{"formula": "monoclinic HfO2", "sg": "P2_1/c", "case": "W_Hf–V_O center, 4-coordinate O site, mean O–Hf bond length 2.20 Å, spin-only moments 1 μB (charge +1) and 2 μB (charge 0)", "xc": "HISS", "remark": "such values missed their lab check", "spectral width of the emission at T = 0 K (e⁻ capture, initial q = +1) [eV]": 0.50}